First-principles data

RPBE//r²SCAN+rVV10 predicts that the etch step (*Ge)2(*GeCl)SiCl + Cl(g) → (*Ge)2SiCl2 + *GeCl• (Cl• breaking the Si-Ge dimer bond, from the Si side; Ge in place of three of the site's Si neighbours) on Si(100)-(2×1), with one Cl on each dimer atom (1.18 nm² cell) (remark: r2SCAN+rVV10 missed its lab check on barriers; a barrierless path may exist; its electronic state is in doubt; other bonds change too; semilocal DFT tends to lower or remove radicals' barriers; the etchant has already bound at the start; the saddle covers only part of the step; the saddle may be that of another motion) has a reverse barrier (from an intermediate) of 0.40 eV.